Simulation summary

Compound & Space group & Case & Functional & Electron affinity [eV] \\
\hline
Cs2PdSb2 & Cmcm & (010) surface, 7.5 Å film & LAK & 1.28 \\
Ga3AlAs4 & P3m1 & (11-20) surface, 4.0 Å film & DFT (PBEsol) & 3.79 \\
Zn5S2SeTe2 & I-4m2 & (100) surface, 8.1 Å film & r2SCAN meta-GGA & 3.50 \\
ordered In0.75Al0.25Sb & P3m1 & (11-20) surface, 6.8 Å film & r2SCAN meta-GGA & 4.29 \\
Hg2ZnO3 & Cmc21 & (100) surface, 5.3 Å film & HSE06 hybrid DFT & 3.23 \\
GaS & Pnnm & (100) surface, 10.4 Å film & mTASK & 3.19 \\
Pb5S3SeTe & Imm2 & (100) surface, 4.3 Å film & DFT (PBEsol) & 3.36 \\
ordered SnS1.5Te0.5 & - & two-dimensional (2D) nanosheet & r2SCAN meta-GGA & 5.32 \\